When the (100) surface of TaW [Cmmm] (6.4 Å film) is calculated with DFT (PBE) (remark: doubtful: it includes the strain energy of another functional's geometry), the surface formation energy is 3.66 J/m^2.
When the (1 1 0) facet of MnAu2 [I4/mmm] (11.8 Å thick layer) is calculated with DFT (PBEsol), the work function Φ is 4.87 eV.
We ran DFT (LDA) on a sheet of HfTiS2Se2 [Pm] (1 layer) (remark: doubtful) and found that its work function Φ is 5.58 eV.
We ran MACE-MPA-0 (machine-learned potential) on WHf2MoSe8 [Pmm2] (remark: doubtful: it includes the strain energy of another functional's geometry) and found that its E_f is -0.84 eV/atom.
When the (0 1 0) facet of indium monobromide (InBr) [Cmcm] (6.0 Å thick layer) is calculated with DFT (r2SCAN), the VBM depth below vacuum is 5.15 eV.
We ran DFT (PBE) on the (1 0 0) facet of SrZnPF [P4/nmm] (4.0 Å thick layer) and found that its electron affinity χ is 3.17 eV.
When the (1 1 0) facet of cubic gallium(III) nitride (7.9 Å thick layer) is calculated with HSE06@PBE, the VBM depth below vacuum is 6.63 eV. When GaN (P63mc) is measured, the ionisation energy is 7.5 eV (p-type; sum of electron affinity and band gap).
We ran DFT (PBE) on the (11-20) surface of TiNb3C2N2 [P-6m2] (4.6 Å film) and found that its mean NN distance is 2.023 angstrom, its slab thickness d between the centres of the outermost atoms is 3.080 angstrom and its shortest interatomic distance is 1.930 angstrom.